When thermal-mode ALD of CoSi₂, step 1 Co₂(CO)₈, step 2 SiHCl₃, step 3 H₂, on the Si-terminated CoSi₂(111) growth surface (doses: 10 Pa for 2 s then 100 Pa for 10 s then 100 Pa for 10 s, with 5 s purges) is calculated with a mean-field microkinetic model on RPBE//rev-vdW-DF2 (worse than guessing on published processes) (remark: this model missed its lab check; growth from the precursor alone may be false; the model has no sink for the precursor's carbon, so any that stays limits growth; unlimited, CVD-like growth from an endless supply of gas, off the film's composition), the net Co deposition per ALD cycle at 300 °C is 1.9 atoms/nm² and the net Co deposition per ALD cycle at 400 °C is 15 atoms/nm².
When thermal ALD of Co on Co(0001) from Co(acac)2, then CH3CH2OH (doses: 10 Pa for 2 s then 100 Pa for 10 s, with 5 s purges, acac: acetylacetonate) is calculated with a mean-field microkinetic model on RPBE//rev-vdW-DF2 (worse than guessing on published processes) (remark: this model missed its lab check; the model has no sink for the precursor's carbon, so any that stays limits growth; saturation is unsure, as dense layers rebuild the surface; no growth of Co; that may be false, as this functional puts deposition too far uphill), the net Co deposition per ALD cycle at 100 °C is 0.00 atoms/nm², the net Co deposition per ALD cycle at 200 °C is 0.00 atoms/nm², the net Co deposition per ALD cycle at 300 °C is 0.00 atoms/nm² and the net Co deposition per ALD cycle at 400 °C is 0.00 atoms/nm².